DFT results

HSE06 (partly with r2SCAN force constants) + T-matrix and Boltzmann transport run on 4H-carborundum, Ca replacing Si, 4H, Si(k) site, q = -2, defect concentration 1×10²⁰ cm⁻³, free-carrier scattering neglected (remark: the same calculation in r2SCAN missed its lab check on dopants that give free carriers; from a small supercell, whose images affect the defect strongly) finished: mean phonon-defect scattering rate from the mass change alone (2 THz) = 0.013 ns⁻¹, mean phonon-defect scattering rate from the mass change alone (3 THz) = 0.074 ns⁻¹, mean phonon-defect scattering rate from the mass change alone (4 THz) = 0.27 ns⁻¹, mean phonon-defect scattering rate from the mass change alone (6 THz) = 2.1 ns⁻¹, mean phonon-defect scattering rate from the mass change alone (8 THz) = 17 ns⁻¹, mean phonon-defect scattering rate from the mass change alone (12 THz) = 19 ns⁻¹
HSE06 (partly with r2SCAN force constants) + T-matrix and Boltzmann transport run on β-gallia [C2/m], N replacing O, 1 × 10²⁶ m⁻³ uncharged defects, 1 unpaired electron each, on triply coordinated O sites with two tetrahedrally coordinated Ga neighbors (remark: the same calculation in r2SCAN missed its lab check; leaves out scattering by the defect's spin or reorientation; the longest shear waves are probably too slow) finished: mean phonon-defect scattering rate from the mass change alone (1 THz) = 5.9e-05 ns⁻¹
r2SCAN + T-matrix and Boltzmann transport run on zinc monoxide, Se replacing O, charge state 0, 1×10²⁰ defects per cm³ (remark: this method missed its lab check; the longest shear waves are probably too slow) finished: mean phonon-defect scattering rate from the mass change alone (0.5 THz) = 0.012 ns⁻¹, mean phonon-defect scattering rate from the mass change alone (1 THz) = 0.18 ns⁻¹
PBEsol (partly with r2SCAN force constants) + T-matrix and Boltzmann transport run on rhombohedral IGZO [R3m], F replacing O, ordered configuration, Ga1Zn3-coordinated O site, defect charge +1, 1×10²⁰ defects per cm³, scattering by free carriers not included (remark: the same calculation in r2SCAN missed its lab check on dopants that give free carriers; the real, disordered material conducts heat much less well) finished: mean phonon-defect scattering rate from the mass change alone (0.5 THz) = 1.2e-05 ns⁻¹, mean phonon-defect scattering rate from the mass change alone (1 THz) = 0.00019 ns⁻¹, mean phonon-defect scattering rate from the mass change alone (1.5 THz) = 0.00093 ns⁻¹, mean phonon-defect scattering rate from the mass change alone (2 THz) = 0.0034 ns⁻¹, mean phonon-defect scattering rate from the mass change alone (3 THz) = 0.035 ns⁻¹, mean phonon-defect scattering rate from the mass change alone (4 THz) = 0.044 ns⁻¹
r2SCAN + T-matrix and Boltzmann transport run on C [Fd-3m], Pt on C's site, charge -1, 3 unpaired electrons, no free-carrier scattering, 1e20 defects/cm³ (remark: this method missed its lab check on dopants that give free carriers; leaves out scattering by the defect's spin or reorientation) finished: mean phonon-defect scattering rate from the mass change alone (4 THz) = 33 ns⁻¹, mean phonon-defect scattering rate from the mass change alone (6 THz) = 1600 ns⁻¹, mean phonon-defect scattering rate from the mass change alone (8 THz) = 210 ns⁻¹, mean phonon-defect scattering rate from the mass change alone (12 THz) = 73 ns⁻¹, mean phonon-defect scattering rate from the mass change alone (16 THz) = 53 ns⁻¹, mean phonon-defect scattering rate from the mass change alone (24 THz) = 76 ns⁻¹
r2SCAN + T-matrix and Boltzmann transport run on corundum (aluminium oxide), As replacing Al, q = +2, defect density 1×10²⁰ cm⁻³, without phonon-carrier scattering (remark: this method missed its lab check on dopants that give free carriers) finished: mean phonon-defect scattering rate from the mass change alone (2 THz) = 0.26 ns⁻¹, mean phonon-defect scattering rate from the mass change alone (3 THz) = 1.8 ns⁻¹, mean phonon-defect scattering rate from the mass change alone (4 THz) = 9.2 ns⁻¹, mean phonon-defect scattering rate from the mass change alone (6 THz) = 160 ns⁻¹, mean phonon-defect scattering rate from the mass change alone (8 THz) = 88 ns⁻¹, mean phonon-defect scattering rate from the mass change alone (12 THz) = 40 ns⁻¹
HSE06 (partly with r2SCAN force constants) + T-matrix and Boltzmann transport run on aluminium nitride, Ca replacing Al, q = -1, defect density 1×10²⁰ cm⁻³, without phonon-carrier scattering (remark: the same calculation in r2SCAN missed its lab check on dopants that give free carriers) finished: mean phonon-defect scattering rate from the mass change alone (2 THz) = 0.029 ns⁻¹, mean phonon-defect scattering rate from the mass change alone (3 THz) = 0.16 ns⁻¹, mean phonon-defect scattering rate from the mass change alone (4 THz) = 0.60 ns⁻¹, mean phonon-defect scattering rate from the mass change alone (6 THz) = 6.0 ns⁻¹, mean phonon-defect scattering rate from the mass change alone (8 THz) = 22 ns⁻¹, mean phonon-defect scattering rate from the mass change alone (12 THz) = 19 ns⁻¹